Computed values

r²SCAN ΔSCF on r²SCAN+rVV10 geometries gives a surface Co atom (bonded to 9 Co, and to Cl of the adsorbate; 0.1 Å above the adsorbate-free surface's top heavy atom; one of 6 alike) beside intact adsorbed TiCl4 on bare (0001)-oriented cobalt surface (coverage 1.19 per nm²) (remark: its lab check passed, but had no case like this; about the mean of a spin-split line) a binding energy offset of the cobalt 2p3/2 photoemission peak from the substrate's own peak of -0.20 eV, an initial-state term of ΔEB(Co 2p3/2) relative to the substrate line of -0.17 eV and a final-state component of the Co 2p3/2 CLS (referenced to the substrate line) of -0.03 eV.

RPBE ΔSCF on r²SCAN+rVV10 geometries predicts that a Co atom (bonded to 5 C, and to 2 Al and 2 Ru of the surface) of intact adsorbed CoCp2 on pristine RuAl (110) facet (coverage 1.00 per nm²) (remark: not checked against measurements; partly dissociated, with a bond stretched by over 18%; may be in another magnetic state; at best metastable, as a reacted form is lower; less sure for a transition metal in a compound) has a core-level Co 2p3/2 binding-energy shift (relative to Co bonded to 7 C in gaseous CoCp(CO)2, after adding the adsorbate-free surface's work function) of -3.80 eV.

PBEsol ΔSCF on r²SCAN+rVV10 geometries predicts that a surface Co atom (bonded to 7 Si, and to W of the adsorbate; 0.4 Å below the adsorbate-free surface's top heavy atom) beside intact adsorbed WCl5 on bare CoSi2(111), ending in a Si-Co-Si trilayer (coverage 0.91 per nm²) (remark: its lab check passed, but had no case like this; may be in another magnetic state; at best metastable, as a reacted form is lower) has a binding energy offset of the cobalt 2p3/2 photoemission peak from the substrate's own peak of 0.14 eV.